Crystal & System & Method & Remark & Defect-induced C 1s BE shift without final-state effects (one atom 2.6 Å from the defect center, higher signed value of the 2 site types there) [eV] & Defect-induced initial-state Si 2p core-level shift for one atom 2.7 Å from the defect center [eV] & Defect-induced initial-state Si 2p core-level shift for one atom 2.8 Å from the defect center [eV] & Defect-induced initial-state C 1s core-level shift for one atom 2.9 Å from the defect center [eV] & Defect-induced initial-state Si 2p core-level shift for one atom 2.9 Å from the defect center [eV] & Defect-induced initial-state Si 2p core-level shift for one atom 3.0 Å from the defect center [eV] \\
\hline
SiO$_2$ on the {0001} faces of 4H-SiC & interstitial C (charge -1; spin moment 1 μB; 2.2 Å into the 4H-SiC from the interface at the C face (000-1) of 4H-SiC; nearest its centre are C at 0.0 Å, C at 1.5 Å and C at 1.5 Å) in a stack & PBEsol on HSE06 geometries & atoms' shifts narrowly missed their lab check; one small model of the interface & -0.44 & -0.35 & -0.66 & -0.52 & -0.53 & -0.38 \\